Calculated properties

O3(a) → O2(a) + O(a) on the Ru(0001) surface with a preadsorbed chlorine density of 5.9 atoms/nm², 1.02 nm² surface supercell by harmonic transition-state theory on RPBE//rev-vdW-DF2 (remark: no saddle, as the path falls straight to the products) => common logarithm of the rate constant of the back reaction in s⁻¹ per site, at 300 °C and unit coverages -9.1, log10 of the reactive uptake coefficient at 300 °C, excluding site blocking by the layer 0.0
dissociation of adsorbed HI into adsorbed H and I on Ir(111) with 7.8 preadsorbed CO per nm², 1.03 nm² surface supercell by harmonic transition-state theory on RPBE//rev-vdW-DF2 (remark: the layer rearranges into a higher form than its reference, and a lower one may exist; the saddle is mainly another motion than the bond's breaking) => common logarithm of the rate constant of the back reaction in s⁻¹ per site, at 300 °C and unit coverages -0.4
the reaction H2O2* → 2 OH* on Rh(111) precovered with 1.3 hfac per nm², 1.57 nm² cell, hfac: hexafluoroacetylacetonate by harmonic transition-state theory on r²SCAN+rVV10//rev-vdW-DF2 (remark: the same calculation in rev-vdW-DF2 missed its lab check on clean surfaces' barriers; the saddle is mainly another motion than the bond's breaking; the slab's lower magnetic state isn't used) => common logarithm of the rate constant of the back reaction in s⁻¹ per site, at 300 °C and unit coverages -13.6